We ran PBEsol ΔSCF on r²SCAN+rVV10 geometries on a surface Zr atom (bonded to 6 O, and to Cl of the adsorbate; 1.4 Å below the adsorbate-free surface's top heavy atom) beside intact adsorbed SiH2Cl2 on clean m-ZrO₂(1̄11) (adsorption density 0.75 nm⁻²) (remark: its lab check passed, but had no case like this; at best metastable, as a reacted form is lower; less sure for a transition metal in a compound) and found that its core-level Zr 3d5/2 binding-energy shift (relative to the substrate's own line) is 0.08 eV.
When Si(Ga)-Fᵢ in ZnGaInO₄ (space group #10) (ordered cation arrangement, net magnetization 2 μB (q = +2), 1 μB (q = +1)) is calculated with DFT-HSE06 (remark: the same atoms are lower as another defect; the pair isn't bound at some charges; from an extrapolated curve; such barriers missed their lab check, and real ones can be far lower), the classical capture barrier from the configuration-coordinate curves (electron capture at charge +2) is 0.43 eV, the Marcus capture barrier (electron capture at charge +2) is 0.62 eV and the Marcus capture barrier (hole capture at charge +1) is 0.21 eV.
When the reactant complex of the gas-phase oxidative addition Cu(acac) + NH3 → CuH(acac)(NH2) (singlet; acac: acetylacetonate) is calculated with ωB97X-D3(BJ), the N-H distance (bond that the reaction breaks) is 1.02 Å, the N-H Mayer bond order (bond that the reaction breaks) is 0.97, the Cu-N distance (bond that the reaction forms) is 1.97 Å, the Cu-N Mayer bond order (bond that the reaction forms) is 0.48, the Cu-H distance (bond that the reaction forms) is 2.41 Å and the Cu-H Mayer bond order (bond that the reaction forms) is 0.00.
When vacancy-assisted cadmium migration in AlSc (space group #221) (substitutional on the Sc site, paired with V_Sc) is calculated with DFT-r2SCAN, the Bader charge of Cd (at the transition state) is -0.59 e, the magnetic moment of Cd (at the transition state) is 0 μB, the relaxation volume (at the transition state) is -1.0 Å³, the shortest Cd-Al distance (at the transition state) is 2.80 Å and the shortest Cd-Sc distance (at the transition state) is 3.00 Å.
When one Ne atom on free-standing graphene with a 16-atom hole (four rings, fused as in pyrene) whose 10 rim atoms are replaced by O is calculated with r²SCAN+rVV10 (remark: r2SCAN+rVV10 missed its lab check on the few such cases measured), the adsorption energy (in its physisorption well, negative if bound) is -0.048 eV.
When the reaction H2O* + O* → 2 OH* on Si-terminated NbSi2(10-12) precovered with 13.7 O per nm² (supercell area of 1.53 nm²) is calculated with optB88-vdW//rev-vdW-DF2 (remark: not checked against measurements; the surface itself rearranges; the layer rearranges into a lower form than its reference; the layer rearranges into a higher form than its reference, and a lower one may exist; the layer has a lower arrangement that the search missed; may include a further rebuilding of the surface), the reaction energy (each species adsorbed separately) is -2.98 eV.
When monolayer In₂S₃ in the α-In₂Se₃ structure (at -4% biaxial strain, in a form with sixfold metals and the middle anion off-centre, on the polar form's lattice) is calculated with DFT-PBEsol (remark: not checked against measurements), the energy relative to the polar form is -141.30 meV per 5-atom cell.
We ran r²SCAN-D4//ωB97X-D3(BJ) on gaseous PdF(hfac) (name: fluoro(hexafluoroacetylacetonato)palladium) (remark: not checked against measurements) and found that its vertical electron affinity is 2.62 eV, its adiabatic electron affinity is 3.01 eV and its anion vertical detachment energy is 3.75 eV.
We ran r²SCAN+rVV10 on the reaction B-C + HBr → B-Br + H-C of one molecule with one B-C bond in H-containing amorphous SiBCN (8 at.% H, simulated as Si₂₈B₂₄N₅₄C₈H₁₀) (cleavage of one 1.63 Å bond selected for a low-lying TS, attacked B coordinated to 2 N and 1 C, departing C to 3 B and 1 Si at 99°, 117° and 120° relative to the cleaved bond) (remark: the glass is a bond-switching model; this glass's gap and easiest reactions may be those of defects; the molecule splits at another bond first) and found that its zero-point correction to the reaction energy (from the free gas and the empty glass) is 0.16 eV.
We ran rev-vdW-DF2 on the band of the wag of OH2 bonded to Mg (mixed with the rock of OH2 bonded to Mg; skeletal bend at Si bonded to four O; one mode per cell) at the reacting site before the step Mg-O-H* + HfCl4 → Mg-O-HfCl3* + HCl (earlier: MgCp2 binds at O-H and loses Cp as CpH, then H2O replaces the grafted group's Cp with OH, releasing CpH) on hydroxylated α-cristobalite SiO₂(101) (single silanols, 4.9 OH/nm²) (1.6 nm² surface cell) (remark: not checked against measurements; other bonds also changed, which the equation doesn't show) and found that its infrared intensity (per cell, field normal to the surface) is 22 km/mol.
When the reaction Sc(acnac)* + F* + Hacnac(g) → Sc(acnac)2* + HF(g) (acnac = 4-iminopent-2-en-2-olate) at a top Sc atom (originally bonded to 5 F) on ScF₃(100) (5-fold-coordinated site) (1.62 nm² supercell) is calculated with rev-vdW-DF2//r²SCAN+rVV10 (remark: not checked against measurements; a state may be metastable; includes a rearrangement of the surface), the reaction energy of the ligand's uptake is 0.93 eV.
When the breaking of the In-O bond in a cluster model of In₂O₃, In(OH)₂(H₂O)-OIn(OH)₂(H₂O), on reaction with H₃PO₄ in the aqueous phase (1 M etchant, 3 more waters treated explicitly, bond from the metal to the incoming group forms first) is calculated with ωB97M-V/C-PCM//B3LYP-D4 (remark: this method missed its lab check; includes the metal's uptake of water; the metal may hold too few waters; forms with a further bridge, which can be much lower, were left out), the Gibbs energy of the reactant complex relative to the separated reactants (25 °C) is -103.5 kJ/mol, the Gibbs energy of the first transition state relative to the separated reactants (In-O forms, 25 °C) is -96.6 kJ/mol, the Gibbs energy of the first intermediate relative to the separated reactants (with the bond whole and a new group other than water on the metal, 25 °C) is -142.1 kJ/mol, the Gibbs energy of the second transition state relative to the separated reactants (In-O forms and H transfer, 25 °C) is -108.7 kJ/mol, the Gibbs energy of the second intermediate relative to the separated reactants (with the bond whole and a new group other than water on the metal, 25 °C) is -128.1 kJ/mol and the Gibbs energy of the third transition state relative to the separated reactants (In-O breaks, 25 °C) is -102.3 kJ/mol.
We ran HSE06 at r²SCAN's lattice on Ag(Zn)-Si(Zn) in zincite (ZnO) (charge +2, C1 symmetry, local vibrational mode: the highest of 4, mainly a stretch of O-Si) (remark: its lab check passed, but had no case like this) and found that its harmonic wavenumber is 906 cm-1.
We ran ωB97M-V//ωB97X-D3(BJ) on the exchange reaction AlHF₂(g) + BH₃(g) → AlH₂F(g) + BH₂F(g) (remark: not checked against measurements) and found that its reaction enthalpy at 298 K is 34.6 kJ/mol, its Gibbs energy of reaction at 100 °C and 1 bar is 30.6 kJ/mol, its Gibbs energy of reaction at 200 °C and 1 bar is 29.7 kJ/mol, its Gibbs energy of reaction at 300 °C and 1 bar is 28.9 kJ/mol and its Gibbs energy of reaction at 400 °C and 1 bar is 28.0 kJ/mol.
We ran DFT-r2SCAN on cubic BN (F-43m) containing 5.3×10²¹ cm⁻³ substitutional Se on N sites (6.25% site fraction) (periodic neutral impurities, r2SCAN lattice of the undoped host, spin-orbit coupling neglected) (remark: not checked against measurements) and found that its Fermi level above the conduction band edge (undoped host with as many electrons in jellium) is 1.132 eV.
We ran r²SCAN ΔSCF on an O atom (of a hydroxyl; neighbours In at 2.15 Å (which has 6 O), In at 2.25 Å (6 O), In at 2.27 Å (6 O); H at 0.992 Å; 0.99 Å from the defect) at interstitial H (charge +1; as a hydroxyl; nearest metals In at 2.6 Å, In at 2.6 Å, In at 2.6 Å, In at 2.7 Å and In at 2.8 Å) in In₂O₃ (amorphous) (remark: a learned potential made the glass; without the cell's charged background, about 0.2 eV higher per unit of positive charge) and found that its core-level O 1s binding-energy shift (relative to its element's mean in the defect-free film) is 1.90 eV.